First-principles data

compound & system & functional & result \\
\hline
gaseous TaCl5(thf) & name: pentachloro(tetrahydrofuran)tantalum & ωB97X-D3(BJ) & largest Cl-Ta-O angle 180 degrees \\
gaseous TaCl4(O2CH)⁻ & doublet, anion of: tetrachloro(formato)tantalum & ωB97X-D3(BJ) & largest Cl-Ta-O angle 152 degrees; O-Ta-O angle 59 degrees \\
gaseous TaOCl3⁻ & doublet, anion of: trichlorooxotantalum & ωB97X-D3(BJ) & largest Cl-Ta-O angle 114 degrees \\
gaseous TaCl5(OH2)⁺ & doublet, cation of: aquapentachlorotantalum & ωB97X-D3(BJ) & largest Cl-Ta-O angle 175 degrees \\